Compound, Case, Theory, Remark, O 1s binding energy shift relative to defect-free bulk in the initial-state approximation (single atom 4.2 Å from the defect centre) [eV]
m-HfO2, "Nb(Hf)-Y(Hf) complex, charge state 0", r²SCAN, such values missed their lab check, -0.15